Computed values

Within DFT (r2SCAN), N2H9InP2O8 (Fdd2) is found to have an energy above the convex hull of 0.0 meV per atom, an energy of cohesion of 4.24 eV per atom and a mass per unit volume of 2.89 g/cc.